DFT results

## ordered Mg₀.₅Cd₀.₅Cl₂, freestanding sheet
PBE+D3 results
E_vac − E_CBM: 3.54 eV

## CuTe2Cl, sheet
DFT-PBEsol results
E_vac − E_CBM: 4.16 eV

## GaTe, freestanding sheet
SCAN results
E_vac − E_CBM: 3.73 eV

## ordered W₀.₅Mo₀.₅Se₂, freestanding sheet
DFT-HSE06 results
E_vac − E_CBM: 5.32 eV

## SiPS₃, freestanding sheet
optB86b-vdW results
E_vac − E_CBM: 4.12 eV

## Sb₂S₃, freestanding sheet, uniaxial strain εyy = -2%, y in-plane and ⊥ shortest lattice vector
DFT-HSE06 results
E_vac − E_CBM: 3.99 eV

## Hf₂ZrS₃Se₃, freestanding sheet, +0.5% uniaxial strain along the shortest lattice vector
DFT-PBE results
E_vac − E_CBM: 5.11 eV

## ScSbTe₃, freestanding sheet
DFT-HSE06 results
E_vac − E_CBM: 4.66 eV

## ordered HfS₁.₅Se₀.₅, freestanding sheet, uniaxial strain εyy = +1.5%, y in-plane and ⊥ shortest lattice vector
DFT-PBE results
E_vac − E_CBM: 5.05 eV

## BiSb₅Te₉, freestanding sheet
DFT-PBE results
E_vac − E_CBM: 4.40 eV

## ordered InGa₀.₅Al₀.₅Se₃, freestanding sheet, biaxially strained in plane by +6%
DFT-HSE06 results
E_vac − E_CBM: 4.41 eV

## HfSSe, freestanding sheet, -0.8% uniaxial strain along the shortest lattice vector
DFT (LDA) results
E_vac − E_CBM: 5.33 eV